DFT results

The etch step *Hf + *OH + HI(g) → *Hf-I + H2O(g) (HI turning OH into H2O) on hydroxylated monoclinic HfO2(001), with 7.6 bridging OH per nm² (1.06 nm² cell) was studied in transition-state theory on r²SCAN+rVV10 (remark: not checked against measurements; a barrierless path may exist; the products lie above the transition state), where its log10 of the rate per empty site in s⁻¹ for gas-phase reactant at 1 Torr crossing the barrier at 600 °C equals 4.3, its log10 of the kinetic constant in s⁻¹ for the adsorbed molecule passing over the barrier at 25 °C equals 10.3, its log10 of the kinetic constant in s⁻¹ for the adsorbed molecule passing over the barrier at 250 °C equals 11.0 and its log10 of the kinetic constant in s⁻¹ for the adsorbed molecule passing over the barrier at 600 °C equals 11.3.